Simulation summary

Stillinger-Weber (force field) predicts that Zn4STe2Se in Pm has a transverse wave speed cT in a polycrystalline solid of 2.486 km s⁻¹ and an elastic Debye temperature θD of 284.0 K. PBEsol predicts that BaSrCaRuO6 in F-43m (remark: not the ground state) has an average volume per atom of 14 Å³ per atom.